Simulation summary

At the SevenNet-l3i5 (machine-learned potential) level, Co2GeSi (P21) shows a volume of 11.7 Å^3/atom.
According to HSEsol, Sn5Pb3S2Se2Te4 (P1) (remark: doubtful: the gap is so narrow that the bands may be crossed or inverted) has a calculated band gap of 0.02 eV.
At the GGA-PBEsol level, Na2S (Pnma) shows a cell length a of 7.060 Å, a unit-cell parameter b of 4.270 Å and a c-axis lattice parameter of 8.325 Å.
At the GGA-PBEsol level, LiSc2Pt (Fm-3m) shows an enthalpy of formation of -0.71 eV/atom.